Simulation summary

At the HSE06+D3 level, orthorhombic SnFeNiMgSe₄ (Pmm2) (remark: the magnetic order is undecided) shows a net magnetization of 0.08 μB/atom.
According to r2SCAN meta-GGA, monoclinic Sn₂CaSe₄F₂ (C2/m) has a net magnetization of 0.00 μB/atom.
At the r2SCAN+rVV10 level, La4NiSb5 (P21/c) shows a net magnetization of 0.00 μB/atom.
At the r2SCAN+rVV10 level, AuWSe3 (P21/m) shows a net magnetization of 0.00 μB/atom.